Computed values

DFT-r2SCAN run on zinc aluminum telluride (ZnAl2Te4) (Pmn21, no. 31) finished: E_form = -0.57 eV atom⁻¹
DFT-HSE06 run on cubic zinc(II) sulfide finished: E_form = -0.97 eV atom⁻¹ [expt.: formation enthalpy -206 kJ/mol (zincblende, 298.15 K)]
DFT-r2SCAN run on β-gallia finished: E_form = -2.07 eV atom⁻¹ [expt.: formation enthalpy -1079 kJ/mol, or -2.237 eV/atom]
DFT-r2SCAN run on cesium scandium telluride (CsSc3Te5) (C2/m, no. 12) finished: E_form = -1.48 eV atom⁻¹
DFT-HSE06 run on zinc aluminum oxide (Zn3Al4O9) (C2/m, no. 12) finished: E_form = -2.42 eV atom⁻¹
r²SCAN+rVV10 run on Cs6Ga13Al4Si4As13 (F-43m) finished: E_form = -0.35 eV atom⁻¹
DFT-r2SCAN run on sodium rhenium oxide (Na2ReO4) (I4/mmm, no. 139) finished: E_form = -1.87 eV atom⁻¹
DFT-r2SCAN run on lanthanum silicide (La2Si3) (Cmcm, no. 63) finished: E_form = -0.75 eV atom⁻¹
DFT-r2SCAN run on magnesium nickel germanide (MgNi5Ge3) (P63/mcm, no. 193) finished: E_form = -0.17 eV atom⁻¹
DFT-HSE06 run on Mn5Ta4O15 (P3c1) finished: E_form = -2.56 eV atom⁻¹
r²SCAN+rVV10 run on Ba-Ir compound Ba9Ir2 (Im-3, no. 204) finished: E_form = -0.07 eV atom⁻¹
DFT-r2SCAN run on zirconium niobium nitride (Zr16Nb3N19) (R-3, no. 148) finished: E_form = -1.81 eV atom⁻¹
r²SCAN+rVV10 run on MgCuTeSe3O10 (P1, no. 1) finished: E_form = -1.16 eV atom⁻¹
DFT-r2SCAN run on SrSn5As4 (P2/m) finished: E_form = -0.32 eV atom⁻¹
DFT-r2SCAN run on ZnMnO2 (Pna21) finished: E_form = -1.76 eV atom⁻¹
r²SCAN+rVV10 run on Pd2Ba3O4Br2 (I4/mmm, no. 139) finished: E_form = -2.03 eV atom⁻¹
DFT-r2SCAN run on yttrium gallium vanadium oxide (Y3Ga3V2O12) (Ia-3d, no. 230) finished: E_form = -2.95 eV atom⁻¹
r²SCAN+D4 run on niobium ditelluride (NbTe2) (R-3c, no. 167) finished: E_form = -0.50 eV atom⁻¹
DFT-HSE06 run on magnesium beryllium sulfide (MgBe2S3) (Cmc21, no. 36) finished: E_form = -1.29 eV atom⁻¹
DFT-r2SCAN run on ZrCu4Si2 (P42/mnm) finished: E_form = -0.39 eV atom⁻¹
DFT-r2SCAN run on La3S2F2 (R-3m, no. 166) finished: E_form = -3.03 eV atom⁻¹
DFT-PBEsol run on Ca5LuGe3 (Imm2) finished: E_form = -0.58 eV atom⁻¹
DFT-r2SCAN run on ordered Ba0.5Sr0.5Cu (Pmmn, no. 59) finished: E_form = -0.01 eV atom⁻¹
DFT-r2SCAN run on titanium oxide (Ti3O4) (I4/mmm, no. 139) finished: E_form = -3.02 eV atom⁻¹